DFT results

the gas-phase dissociative ionization e⁻ + MoCl(NH2) → Mo(NH2) + Cl⁺ + 2 e⁻
functional: PBE0-D3(BJ)//ωB97X-D3(BJ)
remark: not checked against measurements; a structure keeps a stray imaginary mode
thermodynamic threshold energy at 0 K: 17.39 eV

Ge(GeH3)3-H oxidation at the Ge-H bond (Ge cluster model, oxidant: HO2⁻, solvent: water), microsolvated by 3 additional waters, 1 mol/L etchant, concerted oxidation
functional: r2SCAN-D4/SMD//B3LYP-D4
remark: this method missed its lab check
ΔGRC relative to isolated reactants (T = 25 °C): 15.7 kJ/mol
Gibbs energy of activation Δ‡G at 25 °C referenced to the separated reactants (Ge–O and H–O bond making, Ge–H and O–O bond breaking): 68.6 kJ/mol
Gibbs free energy of the product complex relative to the separated reactants at 25 °C: -334.6 kJ/mol